Computed values

bare AlN(10-10), ordered monolayer of the amine C10H6F17N (R-NH2 → RNH2*, R = 1H,1H,2H,2H-perfluorodecyl), 3.24 molecules per nm², 1 per cell
functional: r2SCAN+rVV10 on rev-vdW-DF2 geometries
remark: this kind of calculation missed its lab check; such changes were mostly too negative; protons moved, so the layer isn't quite the equation's product
work function change upon coating (vacuum level shift, no band bending): 0.26 eV

bare Pt(111), ordered monolayer of the sulfonic acid C6H6O3S (R-SO3H → RSO3* + ½ H2, R = phenyl), 5 molecules per nm², 2 per cell
functional: r2SCAN+rVV10 on rev-vdW-DF2 geometries
remark: this kind of calculation missed its lab check; such changes were mostly too negative; includes a rearrangement of the surface
Φ_coated − Φ_uncoated: -2.96 eV

unmodified iridium (111), ordered monolayer of the sulfonic acid C6H6O3S (R-SO3H → RSO3* + ½ H2, R = phenyl), 5.24 molecules/nm², 2 per cell
functional: optB88-vdW on rev-vdW-DF2 geometries
remark: this kind of calculation missed its lab check; such changes were mostly too negative; noisy by about 0.05 eV
Φ_coated − Φ_uncoated: -3.48 eV

bare RuAl(110), ordered monolayer of the thiol C2H6S (R-SH → RS* + ½ H2, R = ethyl), 3.19 molecules per nm², 2 per cell
functional: rev-vdW-DF2
remark: this kind of calculation missed its lab check; r2SCAN+rVV10's magnetism here may be an artefact; such changes were mostly too negative
Φ_coated − Φ_uncoated: -1.07 eV